Computed values

Within rVV10, Ti substituting for Sc (site 2 of 2) in Sc2BiSbTe6 (space group P1) (1 in 6) is found to have a net spin moment of the cell of 1 μB and a largest spin moment on one atom of 0.817 μB. Within MACE-MPA-0 (machine-learned potential), ScCuIn (space group P-62m) is found to have a lowest optical phonon at the zone centre (negative if imaginary) of 77.44 cm⁻¹. Hf2ZrPd4Si4 (space group Immm) was studied in SevenNet-l3i5 (machine-learned potential), where its lowest optical phonon at the zone centre (negative if imaginary) equals 62.13 cm⁻¹. Within hybrid DFT (HSE06), Bi substituting for Mn in Sr2MnTe2F2 (space group P-4m2) (1 in 4) is found to have a theoretical widest gap near the Fermi level of 1.445 eV, a theoretical gap between filled and empty levels of 0.027 eV, a net spin moment of the cell of 4 μB and a largest spin moment on one atom of 4.600 μB. Within DFT (r2SCAN), a Mg_{Si} center in BaSi2 (space group P6/mmm) (site fraction 1/24) (remark: doubtful: the cells may differ in a second way, such as a distortion that only some of them made, so their differences needn't come from the stated change) is found to have a lattice constant c of 5.162 Å and a change in volume per atom of 1.695 %. Within MS0, a (001) slab of CaGeO3 (space group C2/c) (10.7 Å thick layer) is found to have an ionization energy of 5.82 eV. Within DFT (r2SCAN), a neutral Mn vacancy in YMn4Al8 (space group I4/mmm) (26-atom cell) is found to have a mean outward shift of the defect site's first shell of neighbours of 0.019 Å and a largest shift of a host atom of 0.120 Å. A (100) slab of Pd5In2Ge (space group Pbam) (5.6 Å thick layer) was studied in r2SCAN+SOC (remark: doubtful: it includes the strain energy of another functional's geometry), where its surface energy equals 1.08 J/m2. Within HSEsol, a (10-10) slab of Mg3La3Pt2Pd (space group P-62m) (19.8 Å thick layer) (remark: doubtful: it includes the strain energy of another functional's geometry) is found to have a surface energy of 1.11 J/m2. C substituting for N (next to 1 Al and 3 Ga) in Ga3AlN4 (space group Pmm2) (1 in 16) was studied in DSH, where its theoretical gap between filled and empty levels equals 1.683 eV, its net spin moment of the cell equals 1 μB and its largest spin moment on one atom equals 0.334 μB. Within DFT (r2SCAN), HfTa2NbC4 (space group R3m) is found to have a volume of 11.5 Å³/atom. A (101) slab of Ga2Sn2Bi (space group I4/mmm) (3.8 Å thick layer) was studied in WC, where its surface energy equals 0.64 J/m2. Within rev-vdW-DF2, an As_{Sn} center in ζ-Cu10Sn3 (space group P63/m) (site fraction 1/6) is found to have a density of states within about 0.4 eV of the Fermi level of 0.247 states/eV per atom. Within r2SCAN+rVV10, the (110) surface of HfTa5Mo4 (space group P4/mmm) (9.1 Å film) is found to have a surface energy of 2.87 J/m2. Within MACE-MPA-0 (machine-learned potential), a neutral Cr-on-In antisite in a sheet of InCrS3 (20-atom cell, from the pure elements) is found to have a formation energy of -0.28 eV. A neutral Te_{i} center in TiMoSTe3 (space group P3m1) (54-atom supercell) was studied in r2SCANh, where its theoretical widest gap near the Fermi level equals 0.490 eV and its theoretical gap between filled and empty levels equals 0.490 eV. GaAl2Te3 (space group C2/m) was studied in r2SCAN+D3(BJ), where its mean electron effective mass equals 0.36 m_e. A (110) slab of RbPS3 (space group Immm) (16.1 Å thick layer) was studied in r2SCAN+D3(BJ), where its theoretical smallest direct gap equals 2.164 eV. Within hybrid DFT (HSE06), a neutral W_{Ge} center in WRuGe2 (space group Fm-3m) (32-atom supercell) is found to have a density of states within about 0.4 eV of the Fermi level of 0.785 states/eV per atom. Within DFT-PBEsol, the (10-10) surface of Cu5Al (space group P-62m) (15.3 Å film) is found to have a surface energy of 1.94 J/m2. A neutral Sr vacancy in SrRh2Sn2 (space group P4/nmm) (30-atom cell) was studied in DFT (r2SCAN), where its mean outward shift of the defect site's first shell of neighbours equals -0.019 Å and its largest shift of a host atom equals 0.086 Å. Within DFT-PBEsol, a neutral V_{Ta} center (site 1 of 3) in Ta5Mo4Fe (space group P4/mmm) (vs. pure elements, 40 atoms/cell) is found to have a formation energy of 4.92 eV. A Co_{Fe} center in Fe2AlSi (space group P4/mmm) (site fraction 1/16) was studied in DFT (r2SCAN), where its substitution energy equals -0.85 eV. The (110) surface of Zr2VN2 (space group C2/m) (12.3 Å film) was studied in BEEF-vdW (remark: doubtful: it includes the strain energy of another functional's geometry), where its surface energy equals 2.60 J/m2. A neutral Se-on-Pb antisite (next to 4 S and 2 Te) in Pb8S5SeTe2 (space group P2/m) (32-atom cell, from the pure elements) was studied in DFT-PBEsol, where its formation energy equals 1.81 eV. Hf substituting for Sc in Sc3Ir2Ga3 (space group P31m) (1 in 9) was studied in r2SCAN+SOC, where its density of states within about 0.4 eV of the Fermi level equals 0.549 states/eV per atom. A Pd_{Rh} center in Ir5Rh (space group Amm2) (site fraction 1/6) was studied in hybrid DFT (HSE06), where its density of states within about 0.4 eV of the Fermi level equals 0.977 states/eV per atom. A Br_{Se} center in TaMoS3Se (space group R3m) (site fraction 1/4) was studied in r2SCAN+SOC (remark: doubtful: it includes the strain energy of another functional's geometry), where its substitution energy equals 0.67 eV. Within AM05, a (110) slab of ScAgCuIn (space group F-43m) (6.9 Å thick layer) (remark: doubtful: it includes the strain energy of another functional's geometry) is found to have a surface energy of 1.42 J/m2. SrPd3Ga (space group P4/nmm) was studied in v2-sregTM, where its density of states within about 0.4 eV of the Fermi level equals 0.361 states/eV per atom. Within DFT (r2SCAN), a (11-20) slab of CaRu2O6 (space group P-31m) (7.8 Å thick layer) is found to have a mean distance to the nearest neighbour of 1.902 Å, a distance between the film's outermost nuclei of 7.126 Å and a shortest distance between two atoms of 1.722 Å. Nb substituting for Al in L12 TiAl3 (space group Pm-3m) (1 in 24) was studied in hybrid DFT (HSE06), where its density of states within about 0.4 eV of the Fermi level equals 0.391 states/eV per atom.